BaZrTiO5 (space group C2/c) / N12-SX / computed E<sub>gap</sub> 5.28 eV
triclinic Mn<sub>2</sub>FePtNi<sub>4</sub>Pd<sub>4</sub> (space group No. 1) / HSE06 / computed E<sub>gap</sub> 0.00 eV
tetragonal Li<sub>2</sub>SrGeSe<sub>4</sub> (space group No. 121), under 1.5 GPa pressure / HSE06 / computed E<sub>gap</sub> 2.22 eV
Fe3PtO (space group Pm-3m), spins parallel / HSE06 / computed E<sub>gap</sub> 0.00 eV
rhombohedral Na<sub>3</sub>InCl<sub>6</sub> (space group No. 146), under 2 GPa pressure / HSE06 / computed E<sub>gap</sub> 5.28 eV
tetragonal HfPd<sub>9</sub>Sn<sub>2</sub> (space group No. 123) / HISS / computed E<sub>gap</sub> 0.00 eV
Ta6V2Pd (space group Immm), +1% uniaxial strain along [010] / HSE06 / computed E<sub>gap</sub> 0.00 eV
monoclinic C<sub>14</sub>H<sub>10</sub>N<sub>2</sub> (space group No. 14), under 1 GPa pressure / PBEsol+D3 / computed E<sub>gap</sub> 2.24 eV
triclinic CaGe<sub>2</sub>O<sub>5</sub>, under 6 GPa pressure / HSE06 / computed E<sub>gap</sub> 5.02 eV
C4H4FN3O (space group P21/c), at 4 GPa / DD-r2SCANH / computed E<sub>gap</sub> 5.71 eV
monoclinic lanthanum disilicate (space group No. 12) / HSE06 / computed E<sub>gap</sub> 6.27 eV
ScPd2Al3 (space group P6/mmm) / r²SCAN / computed E<sub>gap</sub> 0.00 eV